Crystal, Case, Theory, Remark, Number of free carriers each dopant contributes to the host bands
"B-doped In₂O₃ (Ia-3, 9.5×10²⁰ cm⁻³, 3.12% of In sites substituted)", "periodic neutral impurity centers of point group 1, first coordination shell of 6 O, pristine r2SCAN lattice vectors, non-SOC calculation", r2SCAN, "not checked against measurements; another form is close in energy, and other methods may prefer it", 0.00